When the (10-10) surface of Zr2TiN3 (space group P-3m1) (8.2 Å film) is calculated with GGA-PBE (remark: doubtful: it includes the strain energy of another functional's geometry), the surface energy is 2.62 J/m2. When the (11-20) surface plane of BaS (space group P63/mmc) (10.9 Å thick layer) is calculated with GGA-PBEsol, the surface energy is 0.65 J/m2. We ran PET-OMat-S (machine-learned potential) on the (001) surface plane of Pd2Ni3 (space group Immm) (13.3 Å thick layer) and found that its surface energy is 1.60 J/m2. We ran PET-OMAD-S (machine-learned potential) on the (0001) surface plane of D019 Zr3Al (10.0 Å thick layer) and found that its surface energy is 1.64 J/m2.